| Formula | Space group | Method | Bulk modulus [GPa] |
|---|---|---|---|
| ordered Hg0.25Zn0.75Se | P3m1, trigonal | PBEsol | 60 |
| ScMoN3 | Cmcm, orthorhombic | PBEsol | 168 |
| Mg2Cu3Bi | R-3m | PBEsol | 66 |
| CaCuNiP2 | I-4m2, tetragonal | PET-OMat-S (machine-learned potential) | 107 |
| Ta2WIr | Fm-3m, cubic | SevenNet-l3i5 (machine-learned potential) | 270 |
| CaZnSe2 | R-3m, rhombohedral | SG4 | 65 |
| SrPt2GaAl | I-4m2, tetragonal | HSE03 | 94 |
| Nb6PtAu | Pm-3, cubic | r²SCAN | 207 |
| Zr2RuIn | P4/mmm, tetragonal | PBEsol | 127 |
| Hg2CdSeTe2 | Cm | PET-OMat-S (machine-learned potential) | 36 |
| In5GaP4Sb2 | C222, orthorhombic | PBEsol | 58 |
| VMoIr6 | Fm-3m | PET-OMAD-S (machine-learned potential) | 341 |
| As4Se5 | P21/m | MACE-MPA-0+D3(BJ) (machine-learned potential) | 17 |
| BeSnPAs | I212121, orthorhombic | HSE03 | 74 |
| B2Al2PAs3 | Cm, monoclinic | PBEsol | 95 |
| CsGaAsH | P3m1 | PBEsol | 34 |
| Y2Se3 | C2/m, monoclinic | LDA | 48 |
| Cs2KNa3F6 | C2, monoclinic | PBEsol | 31 |
| NaLi2YP2 | P-3m1 | PET-OMat-S+D3(BJ) (machine-learned potential) | 57 |
| HfCu4Pt | F-43m | PBEsol | 196 |
| TiTaMo6 | Amm2 | EAM (force field) | 228 |
| CaAl2Cu4 | I4/mmm, tetragonal | PET-OMAD-S (machine-learned potential) | 95 |
| Ni4GaAs3 | P-6m2, hexagonal | PET-OMat-S (machine-learned potential) | 135 |
| In3GaAsSb3 | Pm, monoclinic | PBEsol | 47 |